B2 iron monoaluminide, Pt_Al center, 1 in 16 | DFT (PBEsol) | density of states within about 0.4 eV of the Fermi level: 1.183 states/eV per atom | spin polarisation near the Fermi level: -47.93 % | largest spin moment on one atom: 0.831 μB
BaSrIn2Al2Te8 [P422] | PET-MAD-S 1.6+D3(BJ) (machine-learned potential) | transverse speed of sound in a polycrystal: 1.712 km/s | elastic Debye temperature: 172.0 K
Ti3Pt4Si4 [Immm] | hybrid DFT (HSE06) | computed band gap: 0.00 eV
Cu2InSe2S [Cc, monoclinic], S_Se^{0} center (next to 2 Cu and 2 In), 36-atom cell, from the pure elements | DFT (r2SCAN) | defect formation energy: -0.17 eV
InBiS, Se_S center in a sheet, 1 in 12 | PBEsol+D3(BJ) | ionization energy: 4.76 eV
Nb3V5 [Cmmm, orthorhombic] | PET-OMat-S (machine-learned potential) (remark: without LO-TO splitting) | top optical phonon: 247 cm-1
Hf2BTe [R-3m, rhombohedral], V_B^{0} center, 28-atom cell, from the pure elements | DFT (r2SCAN) | defect formation energy: 2.63 eV
Hf2Zr5NbN8 [P2/m, monoclinic] | DFT (r2SCAN) | lattice constant a: 6.448 Å | lattice constant b: 4.536 Å | lattice constant c: 7.209 Å
(010)-oriented CaYO4 surface [Cm, monoclinic], 3.7 Å film | DFT (r2SCAN) | density of states within about 0.2 eV of the Fermi level: 1.184 states/eV per atom
Pb6S4SeTe [Cm, monoclinic], V_Pb^{0} center (next to 1 S, 2 Se and 2 Te), 36-atom cell | r2SCAN+rVV10 | mean outward shift of the defect site's first shell of neighbours: -0.232 Å | largest shift of a host atom: 0.828 Å
Ba2UCu2S5 [C2/m, monoclinic] | hybrid DFT (HSE06) (remark: doubtful) | computed widest gap near the Fermi level: 1.441 eV
(110)-oriented TaNb3Ru4 surface [P4/mmm, tetragonal], 10.7 Å film | r2SCAN+SOC | work function: 4.53 eV
Hf3ZrS7Se [Pm, monoclinic], V_S^{0} center (site 4 of 7), 24-atom cell, from the pure elements | r2SCAN+D3(BJ) | defect formation energy: 4.66 eV
In3Te4 [C2/m] | rev-vdW-DF2 | volume: 31.1 Å³/atom
Mg4PdAg2Sn [R-3m, rhombohedral], Sn_Mg^{0} center (14-fold site), 32-atom cell | hybrid DFT (HSE06) | density of states within about 0.4 eV of the Fermi level: 0.238 states/eV per atom
Sb2STe2 [R-3m] | r2SCAN+D3(BJ) (remark: doubtful: the gap is so narrow that the bands may be inverted) | mean electron mass: 0.09 m_e
RuAl2 [Fddd, orthorhombic], Os_Ru center, 1 in 8 | r2SCAN+SOC | substitution energy: 0.47 eV
Hg3ZnS4 [Cm, monoclinic] | Stillinger-Weber (force field) | lowest optical phonon at the zone centre (negative if imaginary): 54.42 cm⁻¹
α-nickel molybdate, Co_Mo center (site 2 of 2), 1 in 4 | DFT (r2SCAN) | substitution energy: 7.04 eV
Pb2Cd6Se4TeS3 [Fmm2, orthorhombic] | WC (remark: doubtful: it includes the strain energy of another functional's geometry) | energy of formation: -0.47 eV/atom
(11-20)-oriented B2PSb surface [R3m, rhombohedral], 3.5 Å film | DFT (r2SCAN) | ionization energy: 5.57 eV
Tl3BS3 [P21/m, monoclinic], Al_B center, 1 in 4 | CAM-B3LYP | computed widest gap near the Fermi level: 3.893 eV | computed gap between filled and empty levels: 3.893 eV
Ba2PtSi [Amm2, orthorhombic] | DFT (PBEsol) (remark: doubtful) | mean Fermi velocity: 3.161 10⁵ m/s
Mg5BeNiO8 [Immm] | DFT (r2SCAN) | bulk modulus: 159 GPa